formula & system & functional & remark & mean size of the quadrupole coupling C_Q of ⁶⁷Zn (over all) [MHz] & mean size of the quadrupole coupling C_Q of ⁶⁷Zn (over the 19 bonded to 4 O) [MHz] & mean size of the quadrupole coupling C_Q of ⁶⁷Zn (over the 4 bonded to 5 O) [MHz] \\
\hline
amorphous InGaZnO4 (cooled at 270 K/ps) & 24 Zn atoms, defect-free, quenched sample 6 & LAK on r²SCAN geometries & such values missed their lab check; a learned potential made the glass & 25.2 & 24.5 & 22.4 \\